First-principles data

Crystal	Space group	Case	Functional	Remark	Result
Ni2SrP2	#139	r2SCAN structure	LAK + Boltzmann transport with a constant relaxation time	the same calculation in r2SCAN missed its lab check on Hall coefficients for a constant mean free path; a component's sign depends on the scattering that is assumed; so anisotropic that a polycrystal's value can lie far from the mean	ordinary low-field Hall coefficient R_H for B ∥ a at 295 K (negative for electrons) 0.766 ×10⁻¹⁰ m³/C; ordinary Hall coefficient R_0 in the low-field limit (T = 295 K, H ∥ c, negative for electrons) -0.500 ×10⁻¹⁰ m³/C; ordinary Hall effect (OHE) coefficient averaged over orientations at 295 K (weak field, negative for electrons) 0.344 ×10⁻¹⁰ m³/C
diamond cubic Si	Fd-3m	Al on Si's site next to interstitial C, charge 0, spin 1/2, about C2v symmetry, nucleus: Si with 4 Si at 2.36 to 2.37 Å, 4.95 Å from the atom with the most spin, mean of 4 alike	DD-PBE0 on HSE06 geometries	the isotropic part lacks core polarization	²⁹Si Fermi contact term -5.45 MHz; silicon-29 dipolar hyperfine coupling constant (A∥ − A_iso)/2 -0.26 MHz
monoclinic HfO2(-111) with hydroxyl coverages of 2.3 OH/nm² (terminal) and 2.3 OH/nm² (bridging)	-	reaction O-H* + O-Hf(OH)3* → (O)2Hf(OH)2* + H2O (condensation; following O-H* + HfCl4 → O-HfCl3* + HCl and then O-HfCl3* + H2O → O-HfCl2(OH)* + HCl and then O-HfCl2(OH)* + H2O → O-HfCl(OH)2* + HCl and then O-HfCl(OH)2* + H2O → O-Hf(OH)3* + HCl; the grafted Hf is bonded to two O and one OH of the surface), 1.31 nm² cell	r2SCAN+rVV10	-	R(H-O) in the transition-state geometry, new bond 1.14 Å; R(O-H) in the transition-state geometry, bond broken 1.33 Å; TS bond length of the shorter of the two Hf–O bonds that are cleaved 2.38 Å; R(Hf-O) in the transition-state geometry, longer of the two bonds broken 2.56 Å; lower bound on ν‡ (imaginary mode, absolute value) 494 cm-1
BN adsorbed on Si-terminated CoSi2(111)	-	-	rev-vdW-DF2	this method missed its lab check	reaction energy to form it from the gases BH3, NH3 and H2 -0.44 eV
a single Mo adatom at a close-packed step, with Sb in every second site of its edge, of Mo(110)	-	-	transition-state theory on r2SCAN+rVV10	this method missed its lab check on barriers; the adatom is metastable, as it's lower once it enters or rearranges the surface; the slab's magnetism may be an artefact; the added element's arrangement is assumed	jump rate per path over the step edge to the lower terrace at 25 °C 1.3e-37 s⁻¹; jump rate per path over the step edge to the lower terrace at 100 °C 1.2e-27 s⁻¹; jump rate per path over the step edge to the lower terrace at 250 °C 2.5e-16 s⁻¹; jump rate per path over the step edge to the lower terrace at 400 °C 4.7e-10 s⁻¹
gaseous N,N'-dimethyl-2,4-pentanediimine (enamine) (Hnacnac)	-	N atom (bonded to 2 C; accepting an H bond from N), isolated molecule	r2SCAN+rVV10	-	minimum N–C bond length 1.30 Å; d_max(N–C) 1.45 Å; acceptor···H separation in the H bond accepted from N–H 1.76 Å
amorphous In-Ga-Zn oxide (In:Ga:Zn = 4:1:1)	-	O atom (bonded to 3 In; 3.66 Å from the defect) at interstitial H (charge -1; as a hydroxyl; nearest metals Ga at 2.3 Å, In at 2.4 Å, In at 2.6 Å, Zn at 2.7 Å and In at 2.7 Å)	LAK on r2SCAN geometries	such values missed their lab check; a learned potential made the glass; metals trap two of the electrons, and in HSE06 such forms are almost never as stable as charge +1	¹⁷O quadrupolar coupling constant C_Q 4.78 MHz
atomic F adsorbed on Ir(211) precovered with 16.4 B per nm²	-	1.09 nm² cell	optB88-vdW//rev-vdW-DF2	the same calculation in rev-vdW-DF2 missed its lab check on clean surfaces	E_ads (negative if bound) -5.53 eV; change in adsorption energy relative to the clean surface (positive = weaker binding) -1.32 eV
amorphous indium-gallium oxide (2:1 In:Ga)	-	Ga atom (bonded to 5 O; 2.38 Å from the defect) at interstitial H (charge +1; as a hydroxyl; nearest metals Ga at 2.4 Å, In at 2.7 Å, Ga at 2.8 Å, Ga at 3.0 Å and In at 3.2 Å)	r2SCAN	such values missed their lab check; a learned potential made the glass	gallium-71 quadrupolar coupling C_Q -22.2 MHz; η (EFG) 0.45
isolated neutral Kr–Nb diatomic system	-	lowest electronic state found, classical scattering by the repulsive part of the potential, by centre-of-mass energy	scalar-relativistic Hartree-Fock	not checked against measurements	momentum-transfer cross section at 100 eV 5.13 Å²; momentum-transfer cross section at 300 eV 3.10 Å²; momentum-transfer cross section at 1000 eV 1.60 Å²; momentum-transfer cross section at 3000 eV 0.835 Å²
sublimation 1/2 Zn2(C9H18NO)2(Et)2(s) → ZnC11H23NO(g) (C9H18NO has SMILES CC1(C)CCCC(C)(C)N1[O-])	-	molecular crystal, space group C2/c, 2 formula units per primitive cell	rev-vdW-DF2	this method missed its lab check on differences between like compounds; this functional's sublimation energies depend on the pseudopotentials	electronic sublimation energy (no vibrational corrections) 125.8 kJ/mol; latent heat of sublimation at 298 K, estimated by subtracting 2RT from the static energy 120.9 kJ/mol
single Al_Si defect in the first atomic layer of Ti5Si3(0001) (Si/Ti termination)	-	-	BEEF-vdW on rescaled rev-vdW-DF2 geometries	the same calculation in rev-vdW-DF2 missed its lab check on pure metals	E_sub (Al replacing Si, solid Al and Si as references) 1.30 eV; energy of the impurity at this site relative to the same kind of site 5.1 Å deep (negative means more stable here) -0.02 eV